Computed values

With r²SCAN+D3(BJ), we obtain for AgCuAl2S4 [#121] a static relative permittivity of 7.7. With PBEsol, we obtain for Rb4OBrI [#107] (at the lattice parameters of K4OBrI) (remark: doubtful) a static relative permittivity of 7.5.